Formula & Symmetry & Functional & Remark & ΔE$_{mix}$ vs. Pm$\bar{3}$n V$_{3}$Co and Pm$\bar{3}$n V$_{3}$Pd [meV/atom] \\
\hline
V$_{6}$CoPd & No. 200 & LDA & doubtful: it includes the strain energy of another functional's geometry & 15.04 \\